[hybrid DFT (HSE06)] orthorhombic Bi2O2S (Pnnm): median of the optical transition energies = 4.928 eV
[GW (G0W0@PBE)] L12 TiPd3: DOS near EF (about ±0.2 eV) = 0.328 states/eV per atom, avg. Fermi velocity vF = 2.776 10⁵ m/s
[rVV10] triclinic C6H8O4 (P1), under 4 GPa pressure: calculated VBM–CBM gap = 2.90 eV
[hybrid DFT (HSE06)] rhombohedral LiYTi2O6 (R3), uniaxial [11-20] strain of +0.5%: mean atomic volume = 10.9 Å^3/atom
[BEEF-vdW] orthorhombic Co4Ni (Immm), -0.8% biaxial strain parallel to (100): magnetization M = 1.46 μB/atom
[hybrid DFT (HSE06)] tetragonal Zr4TiC4 (I4/m) (remark: doubtful: it includes the strain energy of another functional's geometry): ΔHf = -0.92 eV atom⁻¹
[DFT (LDA)] rock-salt CsF (Fm-3m) (remark: doubtful): CBM effective mass = 0.56 m0
[PET-OMat-S (machine-learned potential)] tetragonal NpSb2 (P4/nmm) (remark: not the ground state): G_VRH = 32.32 GPa, polycrystalline Young's modulus (Hill) = 83.18 GPa, C11 = 112.9 GPa, C12 = 71.66 GPa, C13 = 32.97 GPa, C33 = 96.78 GPa
[DFT (r2SCAN)] La5Ge4 (C2/m): calculated VBM–CBM gap = 0.00 eV
[DFT (r2SCAN)] tetragonal TiWMn (I4mm), -1% biaxial strain parallel to (110): relative change in the (110) interplanar spacing = 0.887 %
[hybrid DFT (HSE06)] monoclinic Sr4CuAg3Zn2 (Cm), -1% biaxial strain parallel to (001): E(ε) − E(0) = 1.229 meV/atom, mean in-plane stress (negative in compression) = -0.733 GPa
[DFT (r2SCAN)] orthorhombic KCaClBr2 (Cmcm): mean atomic volume = 30.7 Å^3/atom